Simulation summary

CuZnS2 (P-4m2), neutral Zn-on-Cu antisite, 32-atom cell, from the pure elements / DFT-LDA (remark: doubtful: it includes the strain energy of another functional's geometry) / defect formation energy: -1.30 eV